Simulation summary

DFT (PBEsol) predicts that AuAg2Cu2In7 (P2) (at 2 GPa) has a calculated band-gap energy of 0.00 eV.